Calculated properties

formula  space group  system  method  result
Ni₄N  P4̄3m, cubic  -  DFT-PBE  lattice constant a 3.779 Å; density 7.652 g/cm³; mean distance to the nearest neighbour 1.755 Å; shortest distance from Ni to another atom 1.755 Å
PtNiGeSi  Pmc2₁, orthorhombic  +3% strain along [001], no Poisson relaxation  DFT-PBEsol  density of states within about 0.2 eV of the Fermi level 0.248 states/eV per atom; energy relative to the unstrained cell 9.651 meV/atom; uniaxial stress, positive in tension 7.121 GPa